Relaxed structures from a DFT study of Al at the coincidence interface of Ru(0001) with N-terminated WC-type TaN(0001)

They can include metastable forms and reference structures, such as a clean host or a free molecule. Learned potentials proposed many of the starting structures, and made any amorphous part.

A periodic cell (AlN52Ru95Ta39), relaxed in r2SCAN with the first 42 atoms held:
187
Lattice="10.8172 0 0 -5.4086 9.368 0 -5.4086 3.1227 22.3276" pbc="T T T"
Ta 5.382 3.135 19.034
Ta -2.513 3.827 19.01
Ta 0.411 4.533 19.034
Ta 3.305 5.283 19.022
Ta -4.585 6.02 19.01
Ta -1.65 6.718 19.01
Ta 1.244 7.453 19.029
Ta -6.669 8.159 19.029
Ta -3.723 8.896 19.034
Ta -0.824 9.621 19.022
Ta -8.732 10.321 19.029
Ta -5.82 11.028 19.022
Ta -2.916 11.767 19.061
N -2.916 5.522 20.111
N -0.888 3.342 20.158
N -5.817 4.856 20.158
N -0.02 6.228 20.165
N -4.975 7.676 20.165
N -2.042 8.367 20.158
N -9.161 12.029 20.165
N 2.049 4.13 20.273
N 2.893 6.957 20.268
N 0.831 9.142 20.268
N -7.063 9.834 20.268
N -4.194 10.517 20.273
N -1.194 11.285 20.273
Ru 2.553 5.537 21.945
Ru -0.228 10.146 21.945
Ru -5.663 10.25 21.945
Ru 3.923 3.107 22.012
Ru 1.165 3.283 22.012
Ru -6.988 7.843 22.005
Ru 1.131 7.888 22.005
Ru -8.298 10.202 22.005
Ru -3.017 10.175 22.012
Ru -4.207 3.129 22.051
Ru -1.509 3.239 22.06
Ru -5.596 5.445 22.06
Ru -2.916 5.522 22.095
Ru -0.198 5.599 22.051
Ru -4.342 7.836 22.051
Ru -1.642 7.881 22.06
Ru -2.915 5.525 1.737
Ru -0.219 0.834 1.798
Ru 2.488 0.841 1.801
Ru 5.21 0.839 1.79
Ru 7.917 0.837 1.753
Ru -1.559 3.184 1.753
Ru 1.146 3.189 1.8
Ru 3.849 3.176 1.802
Ru 6.576 3.171 1.762
Ru 2.493 5.536 1.789
Ru 5.199 5.522 1.756
Ru -0.213 5.55 1.759
Ru -4.287 7.852 1.758
Ru -1.565 7.869 1.752
Ru 1.14 7.882 1.752
Ru 3.836 7.857 1.75
Ru -0.2 2.402 3.904
Ru 2.496 2.404 3.937
Ru 5.2 2.406 3.908
Ru 7.918 2.399 3.899
Ru -1.557 4.749 3.865
Ru 1.145 4.747 3.906
Ru 3.842 4.74 3.906
Ru 6.554 4.742 3.87
Ru -2.917 7.092 3.866
Ru -0.207 7.101 3.88
Ru 2.489 7.091 3.903
Ru 5.193 7.085 3.893
Ru -4.266 9.431 3.909
Ru -1.561 9.441 3.902
Ru 1.148 9.438 3.905
Ru 3.854 9.421 3.914
Ru 7.906 0.846 6.048
Ru -1.557 3.191 6.041
Ru 6.566 3.188 6.049
Ru -2.912 5.53 6.02
Ru -0.21 5.542 6.04
Ru 5.204 5.533 6.043
Ru -4.268 7.869 6.048
Ru -1.561 7.873 6.034
Ru 1.149 7.879 6.045
Ru 3.844 7.871 6.049
Ru 2.499 0.848 6.064
Ru 1.149 3.196 6.06
Ru 3.852 3.186 6.073
Ru 2.496 5.544 6.058
Ru -5.619 10.211 6.083
Ru -0.197 10.214 6.061
Ru -1.561 4.76 8.135
Ru 6.556 4.752 8.142
Ru -2.91 7.09 8.134
Ru -0.2 2.4 8.177
Ru 2.484 2.405 8.213
Ru 5.21 2.402 8.189
Ru 7.92 2.396 8.176
Ru 1.145 4.767 8.186
Ru 3.844 4.757 8.178
Ru -0.201 7.106 8.159
Ru 2.494 7.104 8.201
Ru 5.192 7.094 8.16
Ru -4.281 9.447 8.186
Ru -1.55 9.44 8.183
Ru 1.148 9.441 8.2
Ru 3.861 9.432 8.204
Ru 3.886 3.126 10.222
Ru 6.633 3.154 10.223
Ru -1.492 3.251 10.227
Ru 5.204 5.438 10.223
Ru -2.912 5.534 10.182
Ru -0.216 5.621 10.215
Ru -4.341 7.814 10.219
Ru -1.655 7.911 10.213
Ru 1.217 3.32 10.266
Ru 2.514 5.518 10.278
Ru 3.858 7.785 10.305
Ru 1.096 7.894 10.291
Ru -2.97 10.23 10.269
Ru -0.278 10.221 10.318
Ru 2.532 10.267 10.32
Al -5.645 10.216 10.476
N 4.177 1.915 12.01
N 2.041 4.078 12.036
N 2.91 6.949 11.993
N 0.826 9.127 11.977
N -7.052 9.863 11.987
N -4.261 10.572 11.975
N 7.032 2.657 12.109
N -0.876 3.315 12.127
N 4.997 4.849 12.12
N -0.018 6.191 12.115
N -4.966 7.715 12.109
N -2.059 8.37 12.115
N -2.918 5.521 12.158
Ta 2.484 2.388 13.232
Ta 1.248 7.449 13.235
Ta -6.677 8.158 13.247
Ta -3.734 8.909 13.249
Ta -0.828 9.612 13.247
Ta 2.086 10.313 13.242
Ta 5.377 3.125 13.255
Ta -2.517 3.825 13.26
Ta 0.408 4.533 13.261
Ta 3.304 5.278 13.252
Ta -4.588 6.024 13.257
Ta -1.655 6.716 13.263
Ta -5.841 11.035 13.296
N -3.756 2.634 14.736
N 2.07 4.066 14.727
N 4.971 4.808 14.742
N -0.001 6.238 14.74
N 2.899 6.961 14.714
N -5 7.689 14.736
N -2.072 8.412 14.74
N 0.831 9.125 14.71
N -7.083 9.832 14.725
N -4.154 10.563 14.729
N -1.258 11.291 14.725
N -0.841 3.346 14.753
N -2.92 5.521 14.753
Ta 2.492 2.396 16.144
Ta 5.396 3.121 16.139
Ta -2.505 3.835 16.139
Ta 0.41 4.553 16.144
Ta 3.316 5.278 16.137
Ta -4.587 6.005 16.136
Ta -1.666 6.723 16.137
Ta 1.242 7.442 16.135
Ta -6.665 8.16 16.138
Ta -3.744 8.886 16.139
Ta -0.834 9.609 16.136
Ta 2.073 10.323 16.137
Ta -5.828 11.039 16.147
N -3.753 2.633 17.538
N -0.835 3.341 17.538
N 4.97 4.807 17.535
N -2.918 5.521 17.52
N 0.001 6.242 17.538
N -5 7.687 17.538
N -2.071 8.415 17.534
N 2.069 4.069 17.561
N 2.897 6.962 17.556
N 0.833 9.131 17.555
N -7.075 9.834 17.558
N -4.153 10.563 17.561
N -1.258 11.295 17.559

A periodic cell (AlN52Ru95Ta39), relaxed in r2SCAN with the first 42 atoms held:
187
Lattice="10.8172 0 0 -5.4086 9.368 0 -5.4086 3.1227 22.3276" pbc="T T T"
Ta 5.382 3.135 19.034
Ta -2.513 3.827 19.01
Ta 0.411 4.533 19.034
Ta 3.305 5.283 19.022
Ta -4.585 6.02 19.01
Ta -1.65 6.718 19.01
Ta 1.244 7.453 19.029
Ta -6.669 8.159 19.029
Ta -3.723 8.896 19.034
Ta -0.824 9.621 19.022
Ta -8.732 10.321 19.029
Ta -5.82 11.028 19.022
Ta -2.916 11.767 19.061
N -2.916 5.522 20.111
N -0.888 3.342 20.158
N -5.817 4.856 20.158
N -0.02 6.228 20.165
N -4.975 7.676 20.165
N -2.042 8.367 20.158
N -9.161 12.029 20.165
N 2.049 4.13 20.273
N 2.893 6.957 20.268
N 0.831 9.142 20.268
N -7.063 9.834 20.268
N -4.194 10.517 20.273
N -1.194 11.285 20.273
Ru 2.553 5.537 21.945
Ru -0.228 10.146 21.945
Ru -5.663 10.25 21.945
Ru 3.923 3.107 22.012
Ru 1.165 3.283 22.012
Ru -6.988 7.843 22.005
Ru 1.131 7.888 22.005
Ru -8.298 10.202 22.005
Ru -3.017 10.175 22.012
Ru -4.207 3.129 22.051
Ru -1.509 3.239 22.06
Ru -5.596 5.445 22.06
Ru -2.916 5.522 22.095
Ru -0.198 5.599 22.051
Ru -4.342 7.836 22.051
Ru -1.642 7.881 22.06
Ru -2.915 5.522 1.746
Ru -0.22 0.829 1.79
Ru 2.486 0.839 1.8
Ru 5.21 0.834 1.791
Ru 7.915 0.834 1.756
Ru -1.562 3.18 1.752
Ru 1.145 3.186 1.8
Ru 3.848 3.174 1.8
Ru 6.575 3.17 1.757
Ru -0.215 5.549 1.758
Ru 2.49 5.534 1.79
Ru 5.197 5.52 1.751
Ru -4.289 7.847 1.757
Ru -1.564 7.866 1.751
Ru 1.138 7.877 1.755
Ru 3.836 7.855 1.755
Ru -0.203 2.396 3.902
Ru 2.493 2.398 3.928
Ru 5.197 2.398 3.904
Ru 7.911 2.394 3.901
Ru -1.559 4.741 3.871
Ru 1.142 4.74 3.904
Ru 3.839 4.735 3.903
Ru 6.549 4.737 3.871
Ru -2.919 7.086 3.872
Ru -0.211 7.092 3.901
Ru 2.487 7.085 3.911
Ru 5.19 7.077 3.901
Ru -4.267 9.426 3.904
Ru -1.564 9.433 3.903
Ru 1.146 9.43 3.91
Ru 3.849 9.418 3.911
Ru -1.563 3.178 6.035
Ru 6.556 3.176 6.037
Ru -2.915 5.523 6.036
Ru -0.21 5.529 6.036
Ru 5.196 5.524 6.035
Ru -4.274 7.861 6.037
Ru -1.561 7.865 6.035
Ru 1.139 3.188 6.067
Ru 3.853 3.179 6.067
Ru 2.493 5.534 6.061
Ru 1.143 7.868 6.057
Ru 3.842 7.865 6.057
Ru -5.629 10.201 6.061
Ru -2.92 10.2 6.067
Ru -0.201 10.201 6.061
Ru 2.495 10.203 6.057
Ru -1.576 4.747 8.13
Ru 6.562 4.75 8.13
Ru -2.913 7.069 8.13
Ru -0.213 2.391 8.18
Ru 2.494 2.399 8.194
Ru 5.2 2.384 8.18
Ru 7.905 2.395 8.17
Ru 3.839 4.748 8.18
Ru 1.154 4.751 8.181
Ru -0.21 7.086 8.169
Ru 2.492 7.088 8.208
Ru 5.194 7.083 8.17
Ru -4.281 9.431 8.181
Ru -1.554 9.427 8.18
Ru 1.147 9.423 8.208
Ru 3.842 9.422 8.208
Ru 3.891 3.115 10.221
Ru 6.595 3.127 10.231
Ru -1.48 3.225 10.23
Ru 1.177 3.251 10.223
Ru 5.196 5.428 10.23
Ru -0.188 5.588 10.231
Ru -4.335 7.851 10.231
Ru -1.642 7.913 10.23
Ru -2.993 10.2 10.223
Al -2.915 5.522 10.318
Ru 2.524 5.476 10.335
Ru 3.863 7.798 10.296
Ru 1.075 7.884 10.295
Ru -0.268 10.203 10.335
Ru -5.594 10.256 10.333
Ru 2.544 10.253 10.296
N 4.19 1.925 12.017
N 2.055 4.105 12.017
N 2.907 6.95 11.985
N 0.819 9.134 11.985
N -7.063 9.85 11.986
N -4.174 10.535 12.016
N 7.049 2.667 12.11
N -0.899 3.35 12.129
N 5.012 4.861 12.129
N -0.017 6.21 12.11
N -4.961 7.686 12.11
N -2.042 8.354 12.129
N -2.916 5.521 12.165
Ta 2.493 2.399 13.223
Ta 3.307 5.281 13.249
Ta 1.25 7.45 13.237
Ta -6.669 8.165 13.237
Ta -0.827 9.62 13.249
Ta 2.081 10.318 13.238
Ta -5.819 11.032 13.249
Ta 5.386 3.129 13.253
Ta -2.516 3.833 13.281
Ta 0.413 4.54 13.254
Ta -4.578 6.019 13.28
Ta -1.654 6.711 13.281
Ta -3.73 8.896 13.252
N -3.754 2.633 14.74
N -0.835 3.342 14.747
N 2.071 4.072 14.725
N 4.973 4.809 14.747
N 0.005 6.24 14.741
N 2.902 6.964 14.711
N -4.999 7.692 14.74
N -2.069 8.414 14.746
N 0.833 9.13 14.711
N -7.074 9.838 14.711
N -4.154 10.565 14.725
N -1.256 11.295 14.725
N -2.916 5.522 14.766
Ta 2.492 2.399 16.142
Ta 5.398 3.122 16.141
Ta -2.501 3.834 16.143
Ta 0.413 4.553 16.142
Ta 3.318 5.281 16.138
Ta -4.586 6.006 16.142
Ta -1.662 6.725 16.143
Ta 1.245 7.444 16.135
Ta -6.662 8.164 16.135
Ta -3.742 8.889 16.141
Ta -0.833 9.611 16.138
Ta 2.077 10.324 16.135
Ta -5.825 11.041 16.138
N -3.752 2.633 17.539
N -0.832 3.34 17.536
N 4.97 4.807 17.536
N -2.916 5.522 17.524
N 0.004 6.242 17.539
N -5 7.69 17.539
N -2.069 8.417 17.536
N 2.07 4.071 17.559
N 2.898 6.964 17.555
N 0.834 9.133 17.555
N -7.072 9.836 17.555
N -4.152 10.565 17.559
N -1.257 11.297 17.559

A periodic cell (AlN52Ru95Ta39), relaxed in r2SCAN with the first 42 atoms held:
187
Lattice="10.8172 0 0 -5.4086 9.368 0 -5.4086 3.1227 22.3276" pbc="T T T"
Ta 5.382 3.135 19.034
Ta -2.513 3.827 19.01
Ta 0.411 4.533 19.034
Ta 3.305 5.283 19.022
Ta -4.585 6.02 19.01
Ta -1.65 6.718 19.01
Ta 1.244 7.453 19.029
Ta -6.669 8.159 19.029
Ta -3.723 8.896 19.034
Ta -0.824 9.621 19.022
Ta -8.732 10.321 19.029
Ta -5.82 11.028 19.022
Ta -2.916 11.767 19.061
N -2.916 5.522 20.111
N -0.888 3.342 20.158
N -5.817 4.856 20.158
N -0.02 6.228 20.165
N -4.975 7.676 20.165
N -2.042 8.367 20.158
N -9.161 12.029 20.165
N 2.049 4.13 20.273
N 2.893 6.957 20.268
N 0.831 9.142 20.268
N -7.063 9.834 20.268
N -4.194 10.517 20.273
N -1.194 11.285 20.273
Ru 2.553 5.537 21.945
Ru -0.228 10.146 21.945
Ru -5.663 10.25 21.945
Ru 3.923 3.107 22.012
Ru 1.165 3.283 22.012
Ru -6.988 7.843 22.005
Ru 1.131 7.888 22.005
Ru -8.298 10.202 22.005
Ru -3.017 10.175 22.012
Ru -4.207 3.129 22.051
Ru -1.509 3.239 22.06
Ru -5.596 5.445 22.06
Ru -2.916 5.522 22.095
Ru -0.198 5.599 22.051
Ru -4.342 7.836 22.051
Ru -1.642 7.881 22.06
Ru -2.915 5.523 1.736
Ru -0.222 0.832 1.792
Ru 2.489 0.839 1.798
Ru 5.209 0.837 1.788
Ru 7.921 0.831 1.755
Ru -1.558 3.184 1.758
Ru 1.147 3.189 1.798
Ru 3.85 3.175 1.801
Ru 6.574 3.172 1.758
Ru -0.212 5.549 1.76
Ru 2.492 5.534 1.787
Ru 5.199 5.517 1.752
Ru -4.287 7.852 1.765
Ru -1.565 7.868 1.754
Ru 1.143 7.881 1.759
Ru 3.836 7.859 1.756
Ru -0.2 2.404 3.896
Ru 2.498 2.403 3.932
Ru 5.201 2.402 3.906
Ru 7.915 2.399 3.88
Ru -1.555 4.746 3.867
Ru 1.145 4.744 3.904
Ru 3.842 4.737 3.907
Ru 6.553 4.738 3.867
Ru -2.918 7.09 3.868
Ru -0.206 7.098 3.884
Ru 2.488 7.086 3.903
Ru 5.194 7.076 3.878
Ru -4.261 9.426 3.899
Ru -1.562 9.437 3.905
Ru 1.146 9.434 3.902
Ru 3.853 9.419 3.933
Ru -1.557 3.191 6.041
Ru 6.566 3.184 6.045
Ru -2.911 5.527 6.015
Ru -0.207 5.536 6.037
Ru 5.207 5.526 6.042
Ru -4.268 7.867 6.045
Ru -1.56 7.869 6.036
Ru 3.841 7.867 6.027
Ru -5.62 10.208 6.029
Ru 2.505 10.209 6.026
Ru 1.144 3.194 6.067
Ru 3.86 3.185 6.07
Ru 2.496 5.539 6.064
Ru 1.151 7.875 6.053
Ru -2.917 10.204 6.067
Ru -0.2 10.209 6.063
Ru 6.56 4.744 8.143
Ru -1.556 4.756 8.138
Ru -2.914 7.088 8.141
Ru -0.21 2.409 8.182
Ru 2.5 2.408 8.194
Ru 5.216 2.393 8.194
Ru 7.922 2.412 8.162
Ru 1.156 4.76 8.194
Ru 3.848 4.755 8.191
Ru -0.197 7.099 8.159
Ru 2.486 7.089 8.212
Ru 5.208 7.092 8.165
Ru -4.276 9.424 8.193
Ru -1.553 9.436 8.189
Ru 1.14 9.422 8.205
Al 3.844 9.417 8.239
Ru 3.889 3.113 10.229
Ru 6.637 3.145 10.222
Ru 1.191 3.247 10.226
Ru -1.479 3.255 10.217
Ru 5.221 5.429 10.231
Ru -2.909 5.528 10.189
Ru -0.211 5.617 10.222
Ru -4.324 7.823 10.223
Ru -1.645 7.905 10.225
Ru -2.978 10.222 10.215
Ru 2.532 5.481 10.328
Ru 1.092 7.892 10.282
Ru -0.264 10.204 10.334
Ru 2.547 10.25 10.329
Ru 3.874 7.784 10.366
Ru -5.58 10.294 10.42
N 4.19 1.918 12.021
N 2.057 4.095 12.021
N 2.921 6.938 12.008
N 0.832 9.126 11.987
N -7.052 9.831 11.959
N -4.196 10.522 12.019
N 7.026 2.676 12.119
N -0.886 3.347 12.131
N 5.004 4.841 12.126
N -0.011 6.183 12.118
N -4.973 7.69 12.111
N -2.049 8.356 12.127
N -2.919 5.518 12.163
Ta 2.49 2.39 13.219
Ta 1.248 7.443 13.237
Ta 2.081 10.311 13.238
Ta 5.378 3.118 13.266
Ta -2.514 3.818 13.259
Ta 0.419 4.527 13.266
Ta 3.309 5.275 13.257
Ta -4.586 6.018 13.265
Ta -1.649 6.708 13.266
Ta -6.672 8.157 13.255
Ta -3.734 8.889 13.259
Ta -0.825 9.61 13.25
Ta -5.826 11.026 13.263
N -3.755 2.627 14.74
N -0.837 3.336 14.749
N 2.071 4.064 14.731
N 4.972 4.805 14.746
N 0.004 6.234 14.741
N 2.9 6.959 14.719
N -4.998 7.686 14.742
N -2.069 8.408 14.744
N 0.835 9.125 14.712
N -7.08 9.834 14.714
N -4.157 10.559 14.728
N -1.259 11.286 14.728
N -2.917 5.517 14.756
Ta 2.492 2.394 16.143
Ta 5.397 3.118 16.143
Ta -2.503 3.831 16.139
Ta 0.412 4.549 16.144
Ta 3.317 5.276 16.141
Ta -4.585 6.002 16.14
Ta -1.663 6.72 16.14
Ta 1.244 7.44 16.137
Ta -6.664 8.16 16.14
Ta -3.743 8.885 16.143
Ta -0.833 9.606 16.138
Ta 2.076 10.322 16.136
Ta -5.826 11.037 16.142
N -3.752 2.632 17.539
N -0.834 3.339 17.537
N 4.97 4.805 17.536
N -2.917 5.519 17.521
N 0.002 6.24 17.539
N -4.999 7.686 17.539
N -2.069 8.414 17.536
N 2.07 4.067 17.561
N 2.897 6.961 17.557
N 0.834 9.131 17.555
N -7.074 9.834 17.558
N -4.152 10.562 17.561
N -1.258 11.293 17.56

A slab (AlN52Ru95Ta39), relaxed in r2SCAN with the first 42 atoms held:
187
Lattice="10.8172 0 0 -5.4086 9.368 0 0 0 33.39" pbc="T T F"
Ta 4.583 0.255 13.347
Ta -0.413 1.661 13.347
Ta 8.302 3.828 13.335
Ta 3.303 5.285 13.347
Ta 6.23 6.021 13.335
Ta -1.652 6.719 13.335
Ta 7.492 0.954 13.354
Ta 2.491 2.4 13.387
Ta 5.381 3.136 13.359
Ta 0.409 4.535 13.359
Ta 1.243 7.454 13.354
Ta 4.147 8.16 13.354
Ta -3.725 8.898 13.359
N -2.918 5.523 14.436
N 7.064 2.662 14.49
N -0.89 3.343 14.483
N 4.998 4.857 14.483
N -0.022 6.229 14.49
N 5.84 7.677 14.49
N -2.044 8.369 14.483
N 9.161 0.468 14.593
N 1.214 1.15 14.598
N 4.213 1.919 14.598
N 2.047 4.132 14.598
N 2.891 6.958 14.593
N 0.83 9.143 14.593
Ru 2.39 0.808 16.337
Ru 5.179 0.779 16.27
Ru 7.926 0.835 16.33
Ru -0.256 0.883 16.27
Ru 3.921 3.108 16.337
Ru 1.163 3.284 16.337
Ru 2.551 5.538 16.27
Ru 3.827 7.844 16.33
Ru 1.129 7.889 16.33
Ru 6.608 3.131 16.376
Ru -1.511 3.24 16.385
Ru 5.219 5.446 16.385
Ru -2.918 5.523 16.42
Ru -0.2 5.601 16.376
Ru -4.344 7.837 16.376
Ru -1.644 7.882 16.385
N 9.145 0.488 6.51
N 1.24 1.208 6.515
N 4.154 1.928 6.515
N 7.065 2.648 6.506
N -0.841 3.37 6.506
N 2.074 4.09 6.515
N 4.987 4.812 6.507
N -2.919 5.531 6.499
N -0.006 6.25 6.506
N 2.907 6.973 6.51
N 5.818 7.694 6.506
N -2.087 8.412 6.507
N 0.824 9.133 6.51
Ta 4.567 0.24 7.512
Ta 7.479 0.962 7.509
Ta -0.422 1.685 7.511
Ta 2.489 2.402 7.522
Ta 5.399 3.123 7.511
Ta 8.312 3.844 7.501
Ta 0.411 4.561 7.511
Ta 3.324 5.283 7.511
Ta 6.235 6.007 7.501
Ta -1.67 6.725 7.501
Ta 1.243 7.444 7.509
Ta 4.155 8.17 7.509
Ta -3.749 8.891 7.511
N 9.148 0.476 9.092
N 1.247 1.2 9.099
N 4.151 1.922 9.099
N 7.063 2.636 9.089
N -0.834 3.356 9.09
N 2.074 4.076 9.099
N 4.981 4.8 9.09
N -2.918 5.522 9.081
N 0 6.241 9.089
N 2.905 6.964 9.092
N 5.819 7.689 9.089
N -2.083 8.41 9.09
N 0.828 9.126 9.092
Ta 4.573 0.242 10.469
Ta 7.484 0.959 10.467
Ta -0.419 1.676 10.469
Ta 2.491 2.4 10.485
Ta 5.4 3.123 10.469
Ta 8.315 3.838 10.456
Ta 0.411 4.558 10.469
Ta 3.319 5.282 10.469
Ta 6.233 6.005 10.456
Ta -1.667 6.724 10.456
Ta 1.242 7.445 10.467
Ta 4.155 8.164 10.467
Ta -3.746 8.887 10.469
N -2.918 5.523 11.846
N 9.152 0.469 11.89
N 1.253 1.196 11.896
N 4.152 1.93 11.896
N 7.067 2.638 11.869
N -0.836 3.344 11.866
N 2.068 4.074 11.896
N 4.972 4.81 11.866
N -0.003 6.244 11.869
N 2.897 6.965 11.89
N 5.817 7.686 11.869
N -2.072 8.415 11.866
N 0.832 9.134 11.89
Ru 1.136 1.634 18.4
Ru 3.83 1.61 18.4
Ru 6.528 1.603 18.41
Ru 9.247 1.62 18.405
Ru -0.202 3.96 18.437
Ru 2.502 3.955 18.419
Ru 5.185 3.954 18.438
Ru 1.16 6.295 18.41
Ru 3.848 6.305 18.404
Ru -0.214 8.642 18.406
Ru 2.49 8.646 18.389
Ru -2.921 8.661 18.442
Ru 5.19 8.67 18.411
Ru 7.892 3.961 18.452
Ru -1.561 6.298 18.453
Ru 6.548 6.309 18.453
Ru -0.217 0.848 20.54
Ru 5.187 0.83 20.54
Ru 7.896 0.84 20.531
Ru 2.5 5.52 20.539
Ru 1.136 7.862 20.528
Ru 3.846 7.867 20.529
Ru 2.48 0.843 20.577
Ru -1.568 3.187 20.556
Ru 1.144 3.185 20.562
Ru 3.844 3.172 20.563
Ru 6.551 3.175 20.557
Ru -2.919 5.524 20.574
Ru -0.21 5.528 20.571
Ru 5.2 5.519 20.569
Ru -4.277 7.865 20.56
Ru -1.572 7.861 20.56
Ru 1.135 1.617 22.706
Ru 3.842 1.618 22.705
Ru 6.545 1.618 22.709
Ru 9.251 1.618 22.705
Ru -0.216 3.963 22.699
Ru 2.488 3.963 22.716
Ru 5.195 3.963 22.699
Ru 7.897 3.96 22.707
Ru -1.561 6.302 22.717
Ru 1.137 6.309 22.7
Ru 3.841 6.307 22.696
Ru 6.541 6.305 22.715
Ru -0.212 8.649 22.701
Ru 2.489 8.645 22.696
Ru 5.189 8.648 22.704
Ru -2.92 8.652 22.712
Ru -0.219 0.836 24.837
Ru 2.487 0.845 24.849
Ru 5.192 0.836 24.837
Ru 7.896 0.838 24.834
Ru -1.573 3.182 24.839
Ru 1.145 3.185 24.81
Ru 3.83 3.187 24.81
Ru 6.547 3.182 24.839
Ru -2.923 5.526 24.842
Ru -0.211 5.521 24.848
Ru 2.487 5.515 24.804
Ru 5.188 5.52 24.846
Ru -4.272 7.865 24.84
Ru -1.57 7.866 24.838
Ru 1.133 7.87 24.836
Ru 3.84 7.868 24.836
Ru 1.11 1.592 26.894
Ru 3.861 1.591 26.894
Ru 6.539 1.622 26.88
Ru 9.254 1.624 26.882
Ru -0.252 3.957 26.89
Ru 5.229 3.955 26.89
Ru 7.897 3.965 26.878
Ru -1.561 6.302 26.886
Ru 1.124 6.343 26.891
Ru 3.852 6.34 26.89
Ru 6.534 6.3 26.888
Ru -0.219 8.645 26.881
Ru 2.488 8.64 26.878
Ru 5.195 8.645 26.88
Ru -2.923 8.658 26.889
Al 2.487 3.964 27.041
